Simulation summary

At the LDA level, a 2D slab of CdI2-type silicon disulfide (layer number N = 1) shows an electron affinity of 5.29 eV.